{"compound": "TiNb10", "space_group": "C2/m", "system": "Mo substituting for Nb (site 1 of 5), 1 in 30", "method": "DFT (r2SCAN)", "density of states within about 0.4 eV of the Fermi level [states/eV per atom]": 1.359}
{"compound": "SnNb6S8", "space_group": "P-3, No. 147", "system": "neutral missing sulfur atom (VS) (6-fold site), 30 atoms/cell", "method": "DFT (r2SCAN)", "remark": "doubtful", "density of states within about 0.4 eV of the Fermi level [states/eV per atom]": 0.227}
{"compound": "GaAlBi2", "space_group": "I-42d", "method": "DFT (r2SCAN)", "lattice constant a [Å]": 6.358, "lattice constant c [Å]": 12.72, "density [g/cm³]": 6.648, "mean distance to the nearest neighbour [Å]": 2.752, "shortest distance between two atoms [Å]": 2.750}
{"compound": "RhKSe2", "space_group": "P-3m1, No. 164", "system": "(10-10) surface plane, t_film = 16.5 Å", "method": "DFT (r2SCAN)", "ionization energy [eV]": 3.68}
{"compound": "Sn5Cu6Au", "space_group": "P-6m2, No. 187", "system": "substitutional manganese impurity at the copper site (MnCu) (site 1 of 3), site fraction 1/18", "method": "hybrid DFT (HSE06)", "density of states within about 0.4 eV of the Fermi level [states/eV per atom]": 0.317, "spin polarisation near the Fermi level [%]": -5.90, "net spin moment of the cell [μB]": 4.097, "largest spin moment on one atom [μB]": 4.201}
{"compound": "Ta2HfV2C5", "space_group": "R3m, No. 160", "system": "neutral missing carbon atom (Va(C)) (next to 6 Ta), 40 atoms/cell", "method": "r2SCAN-L", "density of states within about 0.4 eV of the Fermi level [states/eV per atom]": 0.398}
{"compound": "NiCo4Nb", "space_group": "F-43m, No. 216", "system": "neutral antisite nickel on the cobalt sublattice (NiCo), 24 atoms/cell", "method": "r2SCAN-L", "density of states within about 0.4 eV of the Fermi level [states/eV per atom]": 1.270, "spin polarisation near the Fermi level [%]": -59.25, "net spin moment of the cell [μB]": 19.57, "largest spin moment on one atom [μB]": 1.452}
{"compound": "Zn2MgN2", "space_group": "P-3m1, No. 164", "system": "(10-11) surface plane, t_film = 7.7 Å", "method": "optPBE-vdW", "calculated smallest direct gap [eV]": 0.414}